compound, system, theory, remark, barrier height from the separately adsorbed reactants [eV]
the reaction HfF4* + H* → HfF3* + HF* on Hf/N-terminated HfN(100), -, RPBE//rev-vdW-DF2, "a lower path, on which other bonds change too, may exist; freeing the products takes more than this barrier; a lower minimum lies just before the saddle; only an estimate, as no saddle converged; a reactant or product has no intact minimum", 2.60
the reaction WCl6* + H* → WCl5* + HCl* on Si-terminated tetragonal WSi2(112) precovered with 7.2 H per nm², 1.24 nm² cell, r2SCAN+rVV10//rev-vdW-DF2, "the same calculation in rev-vdW-DF2 missed its lab check on clean surfaces' barriers; the layer rearranges into a higher form than its reference, and a lower one may exist; a ligand has nearly left the adsorbed molecule", 2.23
surface reaction MoO2(CH3)I* + H* ⟶ MoO2I* + CH4* on the Mo(111) slab, -, RPBE//rev-vdW-DF2, -, 0.73
Al(C2H5)2* + CuCl* -> Al(C2H5)2Cl* + Cu* on Al/Cu-terminated η2 CuAl (001) (lattice parameters b < c < a), -, RPBE//rev-vdW-DF2, "the path's real top is probably higher; only an estimate, as no saddle converged", 0.65
the reaction IrCl(CO)3* + O* → IrCl(CO)2* + CO2* on Ir(111) precovered with 7.8 O per nm², 1.03 nm² cell, RPBE//rev-vdW-DF2, "the barrier may be too high, as the path starts above the reactants' lowest state; the layer rearranges into a higher form than its reference, and a lower one may exist; the barrier may be too low, as DFT didn't follow the whole path; a lower path may have been missed; DFT didn't follow the whole path", 1.14
the reaction acac* + H2O* → Hacac* + OH* on Rh(100), "Hacac: acetylacetone (enol), acac: acetylacetonate", r2SCAN+rVV10//rev-vdW-DF2, the same calculation in rev-vdW-DF2 missed its lab check, 0.08
"Ni(CH2CHCH2)2* + H* → Ni(CH2CHCH2)* + CH3CHCH2* on δ-Ni2Si(100) (Ni termination, b < a < c)", -, optB88-vdW//rev-vdW-DF2, "the same calculation in rev-vdW-DF2 missed its lab check; the barrier may be far too high, as the path may not begin at the reactant's lowest pose", 0.78
surface reaction Pt(CH2CHCH2)* + O* ⟶ Pt(CH2CHCH)* + OH* on the Pt(111) slab, -, r2SCAN+rVV10//rev-vdW-DF2, the same calculation in rev-vdW-DF2 missed its lab check, 1.54
reaction Al(CH3)3I* + Cu* → Al(CH3)2I* + Cu(CH3)* on Cu(111), -, optB88-vdW//rev-vdW-DF2, "the same calculation in rev-vdW-DF2 missed its lab check; an adsorbate has partly split; the path may rise further; only an estimate, as no saddle converged", 0.47
Co(acac)3(ad) + O(ad) → Co(CH3C(O)CHC(CH2)O)(acac)2(ad) + OH(ad) at the cobalt (0001) surface, acac: acetylacetonate, RPBE//rev-vdW-DF2, "the barrier may be far too high, as the path may not begin at the reactant's lowest pose; only an estimate, as no saddle converged", 1.05
SiH4* + F* → SiH3* + HF* on Ru(0001) (11.8 F/nm² precoverage), 1.02 nm² surface supercell, rev-vdW-DF2, "this method missed its lab check on clean surfaces' barriers; the barrier may be too high, as the path starts above the reactants' lowest state; only an estimate, as no saddle converged", 1.59
surface reaction TiI4* + SiCl3* → TiI3* + SiCl3I* on an Si-terminated (021) slab of C49-TiSi2 (axes a < c < b), -, rev-vdW-DF2, "this method missed its lab check; the surface itself rearranges; the barrier may be too low, as DFT didn't follow the whole path", 1.49
reaction H2O* + O* → 2 OH* on Al-terminated D023-ZrAl3(110), -, rev-vdW-DF2, "this method missed its lab check; the barrier may be too low, as DFT didn't follow the whole path", 0.19
Cl abstraction by adsorbed Al(CH3CH(CH2)CH3)2 from CuCl* to form Al(CH3CH(CH2)CH3)2Cl* and Cu* over θ phase CuAl2(101) terminated by Al and Cu, -, rev-vdW-DF2, "this method missed its lab check; the saddle is only one stage's, and another may be higher; DFT didn't follow the whole path", 0.02
reaction W(C6H6)* + O* → W(cyclo[CCHCHCHCHCH])* + OH* on W(110), -, optB88-vdW//rev-vdW-DF2, "the same calculation in rev-vdW-DF2 missed its lab check; an adsorbate's ring lies on the surface, and has nearly left its metal; the barrier may be far too high, as the path may not begin at the reactant's lowest pose", 1.89
reaction Ru(acac)3* + H* → Ru(acac)2* + Hacac* on Al/Ru-terminated RuAl(110), "Hacac: acetylacetone (enol), acac: acetylacetonate", RPBE//rev-vdW-DF2, "the path may rise further; the barrier may be far too high, as the path may not begin at the reactant's lowest pose; only an estimate, as no saddle converged", 2.21
reaction Mo(N(CH3)2)4* + H* → Mo(N(CH3)2)3* + HN(CH3)2* on Si-terminated tetragonal MoSi2(112), -, RPBE//rev-vdW-DF2, "the surface itself rearranges; the barrier may be far too high, as the path may not begin at the reactant's lowest pose; only an estimate, as no saddle converged; further bonds break past the saddle", 1.76
the reaction Ni(EtCp)2* + H* → Ni(EtCp)* + EtCpH* on Al-terminated NiAl(100), EtCpH: 1-ethylcyclopentadiene, optB88-vdW//rev-vdW-DF2, "the same calculation in rev-vdW-DF2 missed its lab check; the path may rise further; only an estimate, as no saddle converged", 1.23
reaction ScCp2Cl* + H* → ScCpCl* + CpH* on Al/Sc-terminated Al3Sc(111) precovered with 10.3 H per nm², 2.03 nm² surface supercell, RPBE//rev-vdW-DF2, "only an estimate, as no saddle converged", 1.90
the reaction Ti(CH3)2* + H* → Ti(CH3)* + CH4* on Si/Ti-terminated Ti5Si3(0001), -, r2SCAN+rVV10//rev-vdW-DF2, "the same calculation in rev-vdW-DF2 missed its lab check; run without spin, with rev-vdW-DF2's change with spin added; the program warned about an electronic state; only an estimate, as no saddle converged", 2.07
reaction NiCl2* + Si* → NiCl* + SiCl* on Ni/Si-terminated NiSi(010) (axes b < a < c), -, r2SCAN+rVV10//rev-vdW-DF2, "the same calculation in rev-vdW-DF2 missed its lab check; the barrier may be too low, as DFT didn't follow the whole path", 0.46
reaction Co(tmeda)Cl* + Al(C2H5)3Cl* → Co(tmeda)(C2H5)Cl* + Al(C2H5)2Cl* on Al/Co-terminated CoAl(110), tmeda: tetramethylethylenediamine, optB88-vdW//rev-vdW-DF2, "the same calculation in rev-vdW-DF2 missed its lab check; the program warned about an electronic state; only an estimate, as no saddle converged", 1.93
the reaction TaI5* + H* → TaI4* + HI* on Al-terminated Al3Ta(110) precovered with 17.2 H per nm², 1.4 nm² cell, rev-vdW-DF2, "this method missed its lab check on clean surfaces' barriers; the surface itself rearranges; it may split as it lands; the barrier may be too high, as the path starts above the reactants' lowest state; the layer rearranges into a higher form than its reference, and a lower one may exist; the search may have missed a lower arrangement of the layer; may include a further rebuilding of the surface; the path's real top is probably higher; only an estimate, as no saddle converged", 3.07
reaction Si3H8* + Cl* → SiH3SiH2SiH2* + HCl* on Si-terminated IrSi(011) (axes b < a < c) precovered with 7.6 Cl per nm², 1.57 nm² surface supercell, r2SCAN+rVV10//rev-vdW-DF2, "the same calculation in rev-vdW-DF2 missed its lab check on clean surfaces' barriers; the layer rearranges into a higher form than its reference, and a lower one may exist", 1.42